Simulation summary

| crystal | symmetry | functional | net moment [μB/atom] |
|---|---|---|---|
| cubic Rb₂AgSbCl₆ | - | r²SCAN+rVV10 | 0.00 |
| Sr2CeO4 | Pbam | DFT-r2SCAN | 0.00 |
| monoclinic SrSeO₃ (strontium selenite) | #14 | DFT-PBE | 0.00 |
| tetragonal InAlTe₂ | #108 | r²SCAN+rVV10 | 0.00 |
| tetragonal BaCr₂P₂ | #139 | DFT-r2SCAN | 0.00 |
| LiF | Immm | r²SCAN+rVV10 | 0.00 |
| L12 ZrRh₃ | - | DFT-r2SCAN | 0.00 |
| rhombohedral Ba₂CaAl₃Si₃ | #155 | DFT-r2SCAN | 0.00 |